Computed values

| Formula | Space group | Functional | Result |
|---|---|---|---|
| Fe5 Mn1 O24 P6 | P1, No. 1 | r2SCAN+U | stiffness coefficient c11 214 GPa; stiffness coefficient c12 123 GPa; stiffness coefficient c13 114 GPa; stiffness coefficient c22 223 GPa; stiffness coefficient c23 117 GPa; stiffness coefficient c33 233 GPa |
| Al3 Ba1 Ga2 Sr2 | P63/mmc, No. 194 | r²SCAN | stiffness coefficient c11 87.3 GPa; stiffness coefficient c12 21.2 GPa; stiffness coefficient c13 24.2 GPa; stiffness coefficient c33 81.8 GPa; stiffness coefficient c44 31.9 GPa |
| Na2Mg(SO4)2·4H2O | P21/c | r²SCAN | stiffness coefficient c11 59.9 GPa; stiffness coefficient c12 26.4 GPa; stiffness coefficient c13 27.5 GPa; stiffness coefficient c22 59.5 GPa; stiffness coefficient c23 18.6 GPa; stiffness coefficient c33 76.5 GPa |
| Bi1 Fe1 O3 | C2/c, No. 15 | r2SCAN+U | stiffness coefficient c11 223 GPa; stiffness coefficient c12 57.4 GPa; stiffness coefficient c13 98.1 GPa; stiffness coefficient c22 175 GPa; stiffness coefficient c23 62.1 GPa; stiffness coefficient c33 257 GPa |
| C2 La2 Se1 | C2/c, No. 15 | r²SCAN | stiffness coefficient c44 25.6 GPa; stiffness coefficient c55 42.9 GPa; stiffness coefficient c66 62.3 GPa; stiffness coefficient c15 -1.7 GPa; stiffness coefficient c25 -19.0 GPa; stiffness coefficient c35 19.2 GPa |
| Cu5 Pd1 Y6 | Cmmm, No. 65 | r²SCAN | stiffness coefficient c11 125 GPa; stiffness coefficient c12 55.5 GPa; stiffness coefficient c13 53.4 GPa; stiffness coefficient c22 126 GPa; stiffness coefficient c23 53.5 GPa; stiffness coefficient c33 127 GPa |
| C12H19N5O2 | P-1 | r2SCAN+rVV10 | stiffness coefficient c24 -1.9 GPa; stiffness coefficient c25 1.8 GPa; stiffness coefficient c26 1.9 GPa; stiffness coefficient c34 -1.0 GPa; stiffness coefficient c35 3.0 GPa; stiffness coefficient c36 -0.2 GPa |
| Al6 Y1 Zr2 | P6/mmm, No. 191 | r²SCAN | stiffness coefficient c11 214 GPa; stiffness coefficient c12 56.2 GPa; stiffness coefficient c13 60.7 GPa; stiffness coefficient c33 146 GPa; stiffness coefficient c44 89.8 GPa |
| Ga16 Hf6 Ru7 | Fm-3m, No. 225 | r²SCAN | stiffness coefficient c11 196 GPa; stiffness coefficient c12 135 GPa; stiffness coefficient c44 97.5 GPa |
| Ba3 O12 Sn4 Sr1 | Pmmm, No. 47 | r²SCAN | stiffness coefficient c44 95.4 GPa; stiffness coefficient c55 100 GPa; stiffness coefficient c66 101 GPa |
| Al6 Ca1 Fe6 | Immm, No. 71 | r²SCAN | stiffness coefficient c11 273 GPa; stiffness coefficient c12 25.4 GPa; stiffness coefficient c13 68.2 GPa; stiffness coefficient c22 274 GPa; stiffness coefficient c23 11.9 GPa; stiffness coefficient c33 275 GPa |
| Rb2ZrAs2S6 | P-3 | r2SCAN+rVV10 | stiffness coefficient c11 79.4 GPa; stiffness coefficient c12 36.6 GPa; stiffness coefficient c13 15.3 GPa; stiffness coefficient c33 44.3 GPa; stiffness coefficient c44 13.9 GPa; stiffness coefficient c14 2.8 GPa |
| RbDy2CuSe4 | Cmcm | r2SCAN+rVV10 | stiffness coefficient c44 21.6 GPa; stiffness coefficient c55 28.7 GPa; stiffness coefficient c66 43.7 GPa |
| CrCoNi6 | Amm2 | r²SCAN | stiffness coefficient c44 152 GPa; stiffness coefficient c55 149 GPa; stiffness coefficient c66 144 GPa |
| Ag3 Se4 Ti1 | P-43m, No. 215 | r2SCAN+rVV10 | stiffness coefficient c11 43.7 GPa; stiffness coefficient c12 14.2 GPa; stiffness coefficient c44 2.4 GPa |
| Ag1 Cr2 Cu1 O4 | P-6m2, No. 187 | r2SCAN+U | stiffness coefficient c11 243 GPa; stiffness coefficient c12 81.2 GPa; stiffness coefficient c13 118 GPa; stiffness coefficient c33 452 GPa; stiffness coefficient c44 20.2 GPa |